{"compound": "IrCo3Te8", "space_group": "C2/m", "system": "two-dimensional structure, 1 layer", "method": "r2SCAN+rVV10", "electronic density of states near the Fermi level (within about 0.2 eV) [states/eV per atom]": 0.491}
{"compound": "CaLaNi4Ge2(11-20) surface", "space_group": "P-6m2", "system": "8.1 Å film", "method": "HSEsol", "remark": "doubtful", "electronic density of states near the Fermi level (within about 0.2 eV) [states/eV per atom]": 0.526}
{"compound": "TiCu2Al4(11-20) surface", "space_group": "R3m", "system": "7.0 Å film", "method": "r2SCAN+rVV10", "electronic density of states near the Fermi level (within about 0.2 eV) [states/eV per atom]": 0.517}
{"compound": "Mo3GeSi5(010) surface", "space_group": "Imm2", "system": "19.3 Å film", "method": "DFT-HSE06", "electronic density of states near the Fermi level (within about 0.2 eV) [states/eV per atom]": 0.213}
{"compound": "GaAl2C", "space_group": "P63/mmc", "system": "(10-10) surface, 5.3 Å film", "method": "DFT-r2SCAN", "electronic density of states near the Fermi level (within about 0.2 eV) [states/eV per atom]": 0.327}
{"compound": "Ag2CuSbSe4(100) surface", "space_group": "I-42m", "system": "8.6 Å film", "method": "HISS", "electronic density of states near the Fermi level (within about 0.2 eV) [states/eV per atom]": 0.462}
{"compound": "La3Pd2CuAl3", "space_group": "P-62m", "method": "BLYP", "electronic density of states near the Fermi level (within about 0.2 eV) [states/eV per atom]": 0.600}
{"compound": "La3PdGe3(100) surface", "space_group": "Imm2", "system": "10.6 Å film", "method": "r2SCAN+D3(BJ)-ATM", "electronic density of states near the Fermi level (within about 0.2 eV) [states/eV per atom]": 0.624}
{"compound": "LaYAgCu", "space_group": "F-43m", "method": "DFT-HSE06", "electronic density of states near the Fermi level (within about 0.2 eV) [states/eV per atom]": 0.584, "mean Fermi velocity ⟨vF⟩ [10⁵ m/s]": 4.882}
{"compound": "Sn3Sb2As", "space_group": "I4/mmm", "method": "DFT (LDA)", "electronic density of states near the Fermi level (within about 0.2 eV) [states/eV per atom]": 0.467}
{"compound": "Sr6Rh2Ag(11-20) surface", "space_group": "P-31m", "system": "11.0 Å film", "method": "DFT-HSE06", "electronic density of states near the Fermi level (within about 0.2 eV) [states/eV per atom]": 0.630}
{"compound": "CaMgNi2In4(010) surface", "space_group": "Amm2", "system": "10.5 Å film", "method": "DFT-r2SCAN", "remark": "doubtful", "electronic density of states near the Fermi level (within about 0.2 eV) [states/eV per atom]": 0.500}
{"compound": "VIrCuGa(110) surface", "space_group": "F-43m", "system": "6.3 Å film", "method": "DFT-PBEsol", "electronic density of states near the Fermi level (within about 0.2 eV) [states/eV per atom]": 0.937}
{"compound": "Y3Cu(110) surface", "space_group": "P4/mmm", "system": "9.8 Å film", "method": "DFT (LDA)", "electronic density of states near the Fermi level (within about 0.2 eV) [states/eV per atom]": 1.487}
{"compound": "CeSi2(110) surface", "space_group": "I4_1/amd", "system": "10.0 Å film", "method": "DFT-r2SCAN", "remark": "doubtful: the average over energy may be far from the value at the Fermi level itself, and can even change the other way", "electronic density of states near the Fermi level (within about 0.2 eV) [states/eV per atom]": 1.672}
{"compound": "BaRhGe3(100) surface", "space_group": "I4mm", "system": "4.5 Å film", "method": "DFT-PBEsol", "electronic density of states near the Fermi level (within about 0.2 eV) [states/eV per atom]": 0.734}
{"compound": "Rh3Pd", "space_group": "I4/mmm", "system": "(100) surface, 3.8 Å film", "method": "TASK", "electronic density of states near the Fermi level (within about 0.2 eV) [states/eV per atom]": 2.096}
{"compound": "Nb5Fe(100) surface", "space_group": "Cmmm", "system": "6.8 Å film", "method": "MS-B86bl", "electronic density of states near the Fermi level (within about 0.2 eV) [states/eV per atom]": 1.076, "spin polarization around the Fermi energy [%]": -7.31, "maximum site-projected spin moment [μB]": 1.840}
{"compound": "Mo2C(010) surface", "space_group": "Pnnm", "system": "7.8 Å film", "method": "DFT-r2SCAN", "electronic density of states near the Fermi level (within about 0.2 eV) [states/eV per atom]": 0.776}
{"compound": "InGa4Al(110) surface", "space_group": "C2/m", "system": "11.8 Å film", "method": "BEEF-vdW", "remark": "doubtful", "electronic density of states near the Fermi level (within about 0.2 eV) [states/eV per atom]": 0.376}
{"compound": "Zr4InGeN2(11-20) surface", "space_group": "P-6m2", "system": "8.1 Å film", "method": "WC", "electronic density of states near the Fermi level (within about 0.2 eV) [states/eV per atom]": 0.554}
{"compound": "TiAgIn(11-20) surface", "space_group": "P6_3/mmc", "system": "9.3 Å film", "method": "DFT (LDA)", "electronic density of states near the Fermi level (within about 0.2 eV) [states/eV per atom]": 1.031}
{"compound": "Nb3MoCN2(100) surface", "space_group": "Immm", "system": "8.7 Å film", "method": "HISS", "electronic density of states near the Fermi level (within about 0.2 eV) [states/eV per atom]": 0.333}
{"compound": "Ti2NbSb(110) surface", "space_group": "P4/mmm", "system": "7.3 Å film", "method": "DFT-HSE06", "electronic density of states near the Fermi level (within about 0.2 eV) [states/eV per atom]": 0.876}
{"compound": "TaNbCo2(010) surface", "space_group": "P2_1/m", "system": "5.9 Å film", "method": "DFT-r2SCAN", "electronic density of states near the Fermi level (within about 0.2 eV) [states/eV per atom]": 1.034}
{"compound": "HfNb3CN2", "space_group": "Imm2", "method": "DFT-PBEsol", "electronic density of states near the Fermi level (within about 0.2 eV) [states/eV per atom]": 0.440, "shear modulus (VRH average) [GPa]": 152.1, "VRH Young's modulus [GPa]": 383.7, "polycrystalline Poisson's ratio ν (Hill average)": 0.262, "polycrystalline longitudinal sound velocity [km/s]": 6.996, "transverse elastic wave velocity in the polycrystal [km/s]": 3.975}
{"compound": "LiCeCu2P2", "system": "(11-20)-oriented film, about 8 Å thick", "method": "BEEF-vdW", "electronic density of states near the Fermi level (within about 0.2 eV) [states/eV per atom]": 0.641, "spin polarization around the Fermi energy [%]": 91.84, "maximum site-projected spin moment [μB]": 1.021}
{"compound": "ZrIr2Zn", "space_group": "Fm-3m", "system": "(110) surface, 6.6 Å film", "method": "DFT-PBEsol", "remark": "doubtful", "electronic density of states near the Fermi level (within about 0.2 eV) [states/eV per atom]": 0.628}
{"compound": "Mg8In3(001) surface", "space_group": "C2/m", "system": "11.1 Å film", "method": "mBEEF", "electronic density of states near the Fermi level (within about 0.2 eV) [states/eV per atom]": 0.509}
{"compound": "Co3Sn4", "space_group": "R-3m", "system": "(0001) surface, 8.8 Å film", "method": "DFT-PBEsol", "electronic density of states near the Fermi level (within about 0.2 eV) [states/eV per atom]": 0.754}
{"compound": "Ba3Al2Sn2", "space_group": "Immm", "system": "(100) surface, 11.4 Å film", "method": "DFT-PBEsol", "electronic density of states near the Fermi level (within about 0.2 eV) [states/eV per atom]": 1.013}
{"compound": "ScPtGa(010) surface", "space_group": "Pnma", "system": "4.3 Å film", "method": "DFT-r2SCAN", "electronic density of states near the Fermi level (within about 0.2 eV) [states/eV per atom]": 0.684}